DFT results

crystal & symmetry & case & method & remark & hole eff. mass (directional harmonic avg.) [m_0] \\
\hline
orthorhombic tridymite (silicon dioxide) & C222_1 & under biaxial strain of -2% in the (001) plane & PBEsol & doubtful & 2.401 \\
HfPtS2Se2 & Pm & shear strain of +6.75% between the [010] and [100] directions & WC & - & 0.536 \\
strontium calcium titanium oxide Sr7CaTi8O24 & Pm-3m & - & PBE & doubtful & 1.160 \\
GaSi2VO8 & I-4m2 & - & PBE & - & 1.834 \\
Ga2AlBN4 & Pm & under biaxial strain of -2% in the (001) plane & PBE & doubtful & 0.589 \\
lead hafnium titanium oxide Pb2HfTiO6 & P4/mmm & - & PBEsol & - & 0.423 \\
silver fluoroborate & Cmcm & - & PBE & doubtful & 4.681 \\
yttrium orthoniobate & P2_1/c & - & PBEsol & - & 5.896 \\
lithium tantalum niobium oxide Li2TaNbO6 & R3 & +2% [0001] uniaxial strain & LAK & - & 1.991 \\
ZrTi3O8 & C222 & +0.8% biaxial strain in the (010) plane & r²SCAN & doubtful & 2.293 \\
SrPbCl4 & R-3m & - & r²SCAN & doubtful & 1.143 \\
cubic PbZrO3 & Pm-3m & - & TPSS & doubtful & 1.573 \\